DFT results

## 4H-SiC, sulfur–vacancy pair moving on the silicon sublattice, q = -2
RPA+ on r2SCAN's orbitals results
remark: this method missed its lab check
migration barrier (within the (0 0 1) plane): 4.83 eV

## rhombohedral LaAlO3, interstitial nickel diffusion, q = +2
RPA+ on HSE06's orbitals results
remark: At the highest saddle the closed shell isn't the lowest electronic state; If the spin changes on the way, to 2 unpaired electrons, the barrier in r2SCAN could be as low as 2.36 eV; If the spin changes on the way, to 2 unpaired electrons, the barrier in HSE06 could be as low as 2.08 eV; this method missed its lab check
migration barrier (along [1 2 -1]): 3.28 eV